[r²SCAN] B2MgO6Si (R-3): EFG tensor eigenvalue V_zz for Mg = -0.82 ×10²¹ V/m², asymmetry parameter of the electric field gradient at Mg = 0.00, magnitude of the Mg quadrupole coupling constant = 3.96 MHz, max. NQR freq. (Mg) = 1.19 MHz, EFG tensor eigenvalue V_zz for Si = -0.087 ×10²¹ V/m², asymmetry parameter of the electric field gradient at Si = 0.00
[r²SCAN] In2NbTi3 (P-3m1): number of electrons in occupied 3d states per Ti atom = 2.8, E_F-referenced center of mass of the occupied Ti 3d partial DOS = -1.21 eV, number of electrons in occupied 4d states per Nb atom = 4.5, E_F-referenced center of mass of the occupied Nb 4d partial DOS = -1.24 eV, number of electrons in occupied 5s states per In atom = 1.1, E_F-referenced center of mass of the occupied In 5s partial DOS = -6.13 eV
[r²SCAN] GeRh3 (I4/mcm): number of electrons in occupied 4d states per Rh atom = 8.2, E_F-referenced center of mass of the occupied Rh 4d partial DOS = -2.73 eV, number of electrons in occupied 4s states per Ge atom = 1.4, E_F-referenced center of mass of the occupied Ge 4s partial DOS = -9.56 eV, number of electrons in occupied 4p states per Ge atom = 2.6, E_F-referenced center of mass of the occupied Ge 4p partial DOS = -4.52 eV
[r²SCAN] AlB4Yb (Cmmm): mean Yb Bader volume = 12.8 Å^3, mean Al Bader volume = 4.5 Å^3, mean B Bader volume = 10.5 Å^3
[r²SCAN+rVV10] La4MgTe8Y3 (R-3m): calculated E_g^SOC = 0.00 eV
[r²SCAN] AlCrRuV (F-43m): number of electrons in occupied 3p states per Al atom = 2.4, E_F-referenced center of mass of the occupied Al 3p partial DOS = -3.52 eV
[r²SCAN] PdCu8 (I4/mmm): volume per atom = 11.9 Å³ per atom
[r²SCAN] CrGa2Ir4Sc (P4/mmm): E_form = -0.63 eV per atom
[r²SCAN] Mg9Pt2Sr (I41/amd): number of electrons in occupied 5d states per Pt atom = 9.5, E_F-referenced center of mass of the occupied Pt 5d partial DOS = -3.28 eV
[r²SCAN+rVV10] C3H8N2O (P21/c): calculated min. direct gap = 5.45 eV
[r²SCAN+U] AlCr3Li4O8 (P2/m): volume per atom = 8.6 Å³ per atom
[HSE] CoGaRuZr (F-43m): largest absolute integrated magnetization in any Co atomic sphere = 1.47 μB
[r²SCAN+rVV10 shifted to the HSE06 gap] AgSe3SrY (P21/m): zero-frequency electronic refractive index = 2.53, ion-clamped dielectric constant = 6.41, RI at 589 nm = 2.77, static electronic birefringence = 0.021, refractive-index anisotropy at 589 nm = 0.101, direct optical absorption onset E_onset at 1 μm⁻¹ = 2.32 eV
[r²SCAN] AlLaNPd (P4/nmm): product of resistivity and electron mean free path along the least favourable axis = 17.1 ×10⁻¹⁶ Ω m²
[HSE] Li4MnO4 (P-1): calculated band gap = 2.40 eV
[r²SCAN] Dy3Zn11 (Immm): interband imaginary permittivity ε″ at 3 eV = 13, interband imaginary permittivity ε″ at 5 eV = 8.6
[r²SCAN+rVV10] BiRhY2 (P21/m): L* (CIELAB colour) = 74, redness (a*) = 2, b* = 1, C*_ab = 2
[r²SCAN] AsO6PtZn (P-31c): plasma frequency = 1.39 eV, root mean square (RMS) electron velocity on the Fermi surface = 1.52 ×10⁵ m/s, bulk resistivity × electron mean free path = 40.7 ×10⁻¹⁶ Ω m², minimum plasma energy ħω_p = 1.23 eV, ħω_p (max) = 1.66 eV, resistivity–mean free path product along the best axis = 30.4 ×10⁻¹⁶ Ω m²
[r²SCAN] GaRu2Sc (P4/mmm): bulk modulus B = 178 GPa
[r²SCAN] Ba3In2 (P43212): volume per atom = 42.2 Å³ per atom
[r²SCAN+rVV10] AuCsPaTe3 (Cmcm): EFG tensor eigenvalue V_zz for Cs = 3.72 ×10²¹ V/m², asymmetry parameter of the electric field gradient at Cs = 0.46, magnitude of the Cs quadrupole coupling constant = 0.309 MHz, max. NQR freq. (Cs) = 0.065 MHz
[r²SCAN] BaPdSn4 (Cmcm): plasma frequency = 4.54 eV, root mean square (RMS) electron velocity on the Fermi surface = 6.53 ×10⁵ m/s, bulk resistivity × electron mean free path = 16.8 ×10⁻¹⁶ Ω m², minimum plasma energy ħω_p = 4.31 eV, ħω_p (max) = 4.66 eV, resistivity–mean free path product along the best axis = 15.9 ×10⁻¹⁶ Ω m²
[r²SCAN] GeLa3NiS7 (P1): mean Bader charge on lanthanum atoms = 1.93 e, mean Bader charge on nickel atoms = 0.44 e, mean Bader charge on germanium atoms = 1.44 e, mean Bader charge on sulfur atoms = -1.10 e
[r²SCAN] GaMgSi (Pnma): interband imaginary permittivity ε″ at 3 eV = 26, interband imaginary permittivity ε″ at 5 eV = 4.9
[r²SCAN shifted to the HSE06 gap] Ag2F6HgLi2 (C2/m): refractive index at 589 nm for light polarized at 30° to a = 1.70, refractive index n for 589 nm light polarised at 49° to the c axis = 1.76, index of refraction for b-polarized light (589 nm) = 1.78
[r²SCAN+rVV10] CaI8Rb6 (R-3): electron eff. mass (ab plane) = 0.38 mₑ, effective mass of electrons along the crystallographic c axis = 0.35 mₑ
[r²SCAN+rVV10] BaCl8PbSr2 (Pmmm): energy separation between the two highest valence bands = 0.16 eV
[r²SCAN] As4CuNi3Sr2 (P-4m2): EFG tensor eigenvalue V_zz for Sr = 1.13 ×10²¹ V/m², asymmetry parameter of the electric field gradient at Sr = 0.64, magnitude of the Sr quadrupole coupling constant = 8.34 MHz, max. NQR freq. (Sr) = 1.34 MHz, EFG tensor eigenvalue V_zz for Cu = 0.62 ×10²¹ V/m², asymmetry parameter of the electric field gradient at Cu = 0.00
[r²SCAN] NaTl (Fd-3m): number of electrons in occupied 6s states per Tl atom = 1.5, E_F-referenced center of mass of the occupied Tl 6s partial DOS = -6.71 eV, number of electrons in occupied 6p states per Tl atom = 2.2, E_F-referenced center of mass of the occupied Tl 6p partial DOS = -2.35 eV
[r²SCAN+rVV10] AsBr3CaEu2 (P4/mmm): interband imaginary permittivity ε″ at 3 eV = 2.9, interband imaginary permittivity ε″ at 5 eV = 3.0
[r²SCAN] Cs2F6KMg (Fm-3m): mean Bader charge on cesium atoms = 0.92 e, mean Bader charge on potassium atoms = 0.88 e, mean Bader charge on magnesium atoms = 1.79 e, mean Bader charge on fluorine atoms = -0.75 e
[r²SCAN] Co3NiPt4 (I4/mmm): plasma frequency = 6.13 eV, root mean square (RMS) electron velocity on the Fermi surface = 5.01 ×10⁵ m/s, bulk resistivity × electron mean free path = 8.35 ×10⁻¹⁶ Ω m², minimum plasma energy ħω_p = 5.39 eV, ħω_p (max) = 6.47 eV, resistivity–mean free path product along the best axis = 7.46 ×10⁻¹⁶ Ω m²